| Formula | Space group | Functional | Result |
|---|---|---|---|
| Y2MnInC | P4/mmm, tetragonal | DFT-r2SCAN | principal component of the electric field gradient at the yttrium site -15.6 ×10²¹ V/m²; quadrupole asymmetry parameter for yttrium 0.17; principal component of the electric field gradient at the manganese site -14.6 ×10²¹ V/m²; quadrupole asymmetry parameter for manganese 0.00; magnitude of the Mn quadrupole coupling constant 116 MHz; highest pure quadrupole resonance frequency of manganese 34.9 MHz |
| Ca2ScNbO6 | P2_1/c, monoclinic | DFT-r2SCAN | principal component of the electric field gradient at the calcium site -2.31 ×10²¹ V/m²; quadrupole asymmetry parameter for calcium 0.23; magnitude of the Ca quadrupole coupling constant 2.28 MHz; highest pure quadrupole resonance frequency of calcium 0.487 MHz; principal component of the electric field gradient at the scandium site 0.62 ×10²¹ V/m²; quadrupole asymmetry parameter for scandium 0.95 |